Calculated properties

Q: What does r2SCAN give for HfWMn2 (#123)?
A: The unscreened free-electron (Drude) plasma energy is 4.27 eV, the minimum unscreened plasma energy over polarizations is 4.20 eV, the ħω of the lowest plasmon is 21.21 eV, the fraction of incident sunlight absorbed by an opaque specimen is 43 %, the fraction of daylight transmitted by a 10-nm-thick film is 11 % and the hyperbolic spectral bandwidth Δ(ħω) is 0.00 eV.

Q: What does r2SCAN give for Sc8Ge3Te4Se (R-3m)?
A: The unscreened free-electron (Drude) plasma energy is 3.09 eV, the minimum unscreened plasma energy over polarizations is 2.70 eV, the ħω of the lowest plasmon is 16.61 eV, the fraction of incident sunlight absorbed by an opaque specimen is 59 %, the fraction of daylight transmitted by a 10-nm-thick film is 38 % and the hyperbolic spectral bandwidth Δ(ħω) is 0.00 eV.

Q: What does r2SCAN give for MnNb4S8 (P63/mmc)?
A: The unscreened free-electron (Drude) plasma energy is 1.90 eV, the minimum unscreened plasma energy over polarizations is 1.21 eV, the ħω of the lowest plasmon is 21.29 eV, the fraction of incident sunlight absorbed by an opaque specimen is 68 %, the fraction of daylight transmitted by a 10-nm-thick film is 45 % and the hyperbolic spectral bandwidth Δ(ħω) is 0.00 eV.

Q: What does r2SCAN give for Ti3NbN (Pm-3m)?
A: The unscreened free-electron (Drude) plasma energy is 4.43 eV, the ħω of the lowest plasmon is 11.82 eV, the fraction of incident sunlight absorbed by an opaque specimen is 40 %, the fraction of daylight transmitted by a 10-nm-thick film is 19 % and the average imaginary part of the interband relative permittivity (800–2500 nm) is 40.